Calculated properties

HSE06 run on rock-salt PbSe in Fm-3m, C on Pb's site (remark: a further charge may be stable; this method missed its lab check) finished: highest stable charge = 2 e
r2SCAN run on diffusion of the interstitial O along the coincidence interface of IrAl(110) with Ta-terminated WC-type TaN(0001), matched at 9:16 surface cells, rotated by 5.9°, TaN strained by -0.4% and -4.2% (remark: this method missed its lab check; an idealized interface) finished: migration barrier (along [001]) = 2.87 eV, migration barrier (along [1-10]) = 2.87 eV, migration barrier in the easiest direction minus the bulk's = 2.61 eV, migration barrier in the easiest direction minus the bulk's, plus the segregation energy = -1.00 eV
LAK on r2SCAN geometries run on amorphous In-Zn oxide (In:Zn = 1:5), Zn atom (bonded to 4 O; 2.35 Å from the defect) at interstitial H (charge +1; as a hydroxyl; nearest metals Zn at 2.3 Å, Zn at 2.4 Å, Zn at 2.5 Å, Zn at 2.6 Å and Zn at 3.1 Å) (remark: such values missed their lab check; a learned potential made the glass) finished: quadrupole coupling C_Q of ⁶⁷Zn = 20.4 MHz
r2SCAN run on cubic gallium(III) phosphide, Ga-site Nb, total magnetization (μB): 2 for q = 0, 1 for q = -1 (remark: the spin is unsure; such energies were too low in their lab check) finished: vertical photoionization energy (electron release from charge -1) = 0.11 eV, vertical emission energy if radiative (hole capture at charge -1) = 1.74 eV
DD-PBE0 on HSE06 geometries run on β-gallia, Al-Mg pair (Al_Ga–Mg_Ga), charge 0, spin 1/2, on the Ga site with 6 O at a mean 2.00 Å and the Ga site with 6 O at a mean 2.00 Å, about C1 symmetry, nucleus: Al with 6 O at 1.88 to 2.00 Å, part of the defect, 2.0 Å from the atom with the most spin finished: quadrupole coupling eQVzz/h of ²⁷Al = 4.78 MHz, net spin on the atom (in its Voronoi cell) = -0.007 electrons
HSE06 run on cubic yttrium(III) oxide in Ia-3, Hf-Zr pair (Hf_Y–Zr_Y), charge +1, spin 1/2, on the Y site with 6 O at a mean 2.28 Å and the Y site with 6 O at a mean 2.28 Å, about C1 symmetry, nucleus: Zr with 6 O at 2.11 to 2.26 Å, part of the defect and with the most spin finished: net spin on the atom (in its Voronoi cell) = 0.302 electrons, net s spin on the atom (in its PAW sphere) = 0.028 electrons, net p spin on the atom (in its PAW sphere) = 0.004 electrons, net d spin on the atom (in its PAW sphere) = 0.151 electrons, net f spin on the atom (in its PAW sphere) = 0.001 electrons
RPBE run on Cu diffusing along the (11-22)[1-100] STGB of hcp Ru (remark: the same calculation in r2SCAN missed its lab check) finished: segregation energy from its most stable site in bulk Ru (negative if bound) = -0.24 eV
ωB97X-D3(BJ) run on the product complex of the gas-phase reaction Hf(N(CH3)2)3Cp + SiH(NH2)3 → HfH(N(CH3)2)3 + Si(NH2)3(cyclo[CHCHCHCHCH]), singlet; second reactant: a molecular model of a hydride on nitride; surface modeled: silicon nitride finished: N-Si Mayer bond order (additional bond between the two reactants) = 0.73, total Hirshfeld charge on the first reactant's atoms = -0.03 e